Crystal; Space group; System; Functional; Remark; Result; experimental value
ordered Cd₀.₂₅Zn₀.₇₅Se₀.₇₅Te₀.₂₅; No. 8; ε_[010] = -1.2%, uniaxial; r2SCAN; -; calculated band gap 0.83 eV; -
anatase-type ZrO₂; No. 141; ε_[001] = -1.5%, uniaxial; PBEsol; -; "lowest optical phonon at the zone centre (negative if imaginary) 132.2 cm⁻¹; mean electronic relative permittivity 4.484; long-wavelength refractive index (mean over directions) 2.118; birefringence (extraordinary less ordinary index) -0.047"; unstrained ZrO2 (phase not stated): electronic permittivity 4.8 (refractive index squared), refractive index 2.173, size of the birefringence 0.07
Mo₂Ag₂Cu; No. 107; -; r2SCAN; -; formation energy 0.43 eV/atom; -
GaAlNP; R3m; -; PET-OMat-S (machine-learned potential); -; "elastic constant C44 50.40 GPa; Poisson's ratio (Hill average) 0.262; Vickers hardness (empirical estimate) 9.155 GPa; longitudinal speed of sound in a polycrystal 7.025 km/s; transverse speed of sound in a polycrystal 3.990 km/s; elastic Debye temperature 530.3 K"; -
EuZnSiSe₄; No. 40; biaxially strained by -1% in the (010) plane; LDA; -; "lattice constant a 10.32 Å; lattice constant b 6.138 Å; lattice constant c 10.28 Å; density 5.725 g/cm³; mean distance to the nearest neighbour 2.416 Å; shortest distance from Si to its first shell of neighbours 2.289 Å"; -
Zr3Al; Pm-3m; -; EAM (force field); -; "shear modulus (Hill average) 22.65 GPa; Young's modulus (Hill average) 62.40 GPa; elastic constant C11 97.92 GPa; elastic constant C12 78.56 GPa; elastic constant C44 39.54 GPa; Poisson's ratio (Hill average) 0.378"; Young's modulus 135 GPa (L1_2)
MgZn2PSb; P4mm; -; PBE; -; density of states within about 0.2 eV of the Fermi level 0.290 states/eV per atom; -
HfSSe; No. 10; biaxially strained by -1.5% in the (100) plane; MACE-MPA-0+D3(BJ) (machine-learned potential); without LO-TO splitting; highest zone-center phonon frequency 313 cm-1; -
Hf₄Sn₂CN; No. 164; -; WC; -; density of states within about 0.2 eV of the Fermi level 0.351 states/eV per atom; -
NbWAl; No. 187; -; PBE; -; volume 17.0 Å³/atom; -
Ca2TiVO6; P4/mmm; -; PBEsol; doubtful; volume 11.0 Å³/atom; -
Ni4AgCuSn2; R-3m; +2.25% uniaxial strain along [0001]; PBEsol; -; "lattice constant a 4.206 Å; lattice constant c 21.32 Å; density 9.818 g/cm³; mean distance to the nearest neighbour 2.553 Å; shortest distance from Sn to its first shell of neighbours 2.545 Å; longest distance from Sn to its first shell of neighbours 3.017 Å"; -
ordered MnS₀.₅Te₀.₅; No. 11; -; PBE; -; volume 20.1 Å³/atom; -
WVS2Se2; P3m1; -; revTPSS; -; net magnetic moment 0.14 μB/atom; -
ordered HfS₀.₅Se₁.₅; No. 164; ordering with P3̄m1 symmetry, 25% of pairs unlike; PBE+D3(BJ); doubtful: the gap is so narrow that the bands may be inverted; mean electron effective mass 0.44 m_e; -
BiSbSe₃; No. 160; -; LDA; -; lowest optical phonon at the zone centre (negative if imaginary) 51.61 cm⁻¹; -